r2SCAN on HSE06 geometries run on monoclinic HfO2 (P2_1/c), N-Ta pair (N_{i}–Ta_{Hf}), charge -3, spin 1/2, about C1 symmetry, nucleus: Hf with 7 O at 2.04 to 2.65 Å and 1 N at 2.14 Å, 3.02 Å from the atom with the most spin (remark: hardly checked against measurements for such a metal; the isotropic part lacks core polarization) finished: A_iso(¹⁷⁷Hf) = -16.4 MHz, dipolar ¹⁷⁷Hf hyperfine coupling constant T (A∥ = a_iso + 2T) = -1.13 MHz